ZnHfO3 in R3c
functional: SevenNet-l3i5 (machine-learned potential)
lowest optical phonon at the zone centre (negative if imaginary): 44.33 cm⁻¹

orthorhombic ZrTiSi2 (zirconium titanium silicide) in Pmmm
functional: DFT (LDA)
lowest optical phonon at the zone centre (negative if imaginary): 53.86 cm⁻¹

KTaO3 in Pm-3m
functional: DFT-PBE
lowest optical phonon at the zone centre (negative if imaginary): -84.53 cm⁻¹

tetragonal C1 Cu2 N2 in I4/mmm, (100) in-plane biaxial strain of -2.25%
functional: DFT-r2SCAN
lowest optical phonon at the zone centre (negative if imaginary): 41.39 cm⁻¹